Simulation summary

Crystal; Case; Functional; Remark; Result
Ir(CH₂CHCH₂)(CO)₃(ads) → Ir(CH₂CHCH)(CO)₃(ads) + H(ads) on Ir(111) at a CO precoverage of 5.6 nm⁻²; simulation cell of 1.61 nm² in the surface plane; RPBE//rev-vdW-DF2; the barrier may be far too high, as the path may not begin at the reactant's lowest pose; "E_TS relative to the gas-phase reactant 0.66 eV; coverage-induced shift of the transition-state energy from its clean-surface value, both relative to the gas phase 1.63 eV"
the reaction Ru(Me-amd)2(CO)2* → Ru(Me-amd)(CO)2* + Me-amd* on Ru(10-15) precovered with 5.9 CO per nm²; 1.69 nm² cell, Me-amd: N,N'-dimethylacetamidinate; optB88-vdW//rev-vdW-DF2; "the same calculation in rev-vdW-DF2 missed its lab check on clean surfaces' barriers; any barrier to entering the layer is left out"; E_TS relative to the gas-phase reactant -4.77 eV
the reaction AlH3(N(CH3)3)* → AlH2(N(CH3)3)* + H* on Mo(110) precovered with 5.3 I per nm²; 1.12 nm² cell; optB88-vdW//rev-vdW-DF2; the same calculation in rev-vdW-DF2 missed its lab check on clean surfaces' barriers; "E_TS relative to the gas-phase reactant -2.10 eV; coverage-induced shift of the transition-state energy from its clean-surface value, both relative to the gas phase 1.23 eV"